Simulation summary

With DFT (r2SCAN), we obtain for TaVSe<sub>5</sub> (space group No. 6) (remark: doubtful) a CBM effective mass of 2.68 m_0.
Calculations on Ba<sub>2</sub>TiSnO<sub>6</sub> (space group No. 123) (-1% uniaxial strain along [001]) with DFT (PBEsol) yield a CBM effective mass of 0.39 m_0.
With RPBE+D3, we obtain for Cs<sub>6</sub>AuCuO<sub>2</sub> (space group No. 187) a CBM effective mass of 0.50 m_0.
Calculations on GeSiO4 (space group P21) (-3.6% biaxial strain in the (100) plane, other dimensions held) with DFT (PBE) yield a CBM effective mass of 0.56 m_0.
With DFT (PBE), we obtain for rock salt MgS (space group No. 225) (+1.8% shear strain between [001] and [110]) (remark: doubtful) a CBM effective mass of 0.34 m_0.
With DFT (r2SCAN), we obtain for Pb<sub>2</sub>SbBr (space group No. 156) a CBM effective mass of 0.40 m_0.
With DFT (LDA), we obtain for GaB3N2As2 (space group Pmm2) a CBM effective mass of 0.44 m_0.
With GLLB-SC, we obtain for Ag<sub>2</sub>LiCl<sub>2</sub>Br (space group No. 156) (+3% biaxial strain in the (0001) plane, other dimensions held) a CBM effective mass of 0.34 m_0.
With GFN1-xTB (tight binding), we obtain for Si5Ge3 (space group P-43m) (+2.4% biaxial strain in the (111) plane, other dimensions held) (remark: doubtful: the gap is so narrow that the bands may be inverted) a CBM effective mass of 0.34 m_0.
With DFT (PBEsol), we obtain for MgCdZn<sub>3</sub>S<sub>5</sub> (space group No. 160) a CBM effective mass of 0.16 m_0.
Calculations on CdZn2Te3 (space group C2221) (+0.75% biaxial strain in the (100) plane) with DFT (PBE) yield a CBM effective mass of 0.07 m_0.
With DFT (PBE), we obtain for Sc<sub>2</sub>InAlGaN<sub>5</sub> (space group No. 8) (+1.5% biaxial strain in the (001) plane) a CBM effective mass of 0.56 m_0.
Calculations on Pb<sub>2</sub>TiSnO<sub>6</sub> (space group No. 225) with DFT (LDA) yield a CBM effective mass of 0.28 m_0.
With DFT (PBEsol), we obtain for MgCdZn2S4 (space group P3m1) a CBM effective mass of 0.17 m_0.
With r2SCAN+D3(BJ)-ATM, we obtain for TaIrO<sub>4</sub> (space group No. 14) (at 10 GPa) a CBM effective mass of 0.84 m_0.
Calculations on ScGeBi<sub>3</sub>Te<sub>7</sub> (space group No. 156) with GLLB-SC yield a CBM effective mass of 0.21 m_0.